crystal	space group	system	theory	N(E) within ~0.4 eV of E_F [states/eV per atom]
TaNb3W2C3	P3m1	neutral Ta-on-W antisite (site 1 of 2), 36-atom cell	BEEF-vdW	0.397
monoclinic TiNi2Te3	P2_1/m	Hf replacing Ti, 1/4 substitution	rev-vdW-DF2	0.803